When TiVC2 [P4/mmm, tetragonal] is calculated with LDA (remark: without LO-TO splitting), the highest-frequency Γ mode without LO–TO splitting is 708 1/cm.

When NbTaK2O6 [Pm, monoclinic] (-2.25% equibiaxial strain in (001), other strain components zero) is calculated with GGA-PBEsol (remark: without LO-TO splitting), the highest-frequency Γ mode without LO–TO splitting is 861 1/cm.

When GeC5 [P3m1, trigonal] (-1.2% isotropic strain within the (0001) plane) is calculated with GGA-PBEsol (remark: without LO-TO splitting), the highest-frequency Γ mode without LO–TO splitting is 1246 1/cm.

When HgCdS2 [P-4m2, tetragonal] (sheared by +6.75% between the [110] and [001] axes) is calculated with Stillinger-Weber (force field) (remark: without LO-TO splitting), the highest-frequency Γ mode without LO–TO splitting is 367 1/cm.